First-principles data

[GGA-PBEsol] Rb2HgSe2 in C2/m, no. 12, with the lattice vectors of Cs2HgSe2: hole mass (harmonic mean over directions) = 1.104 m_e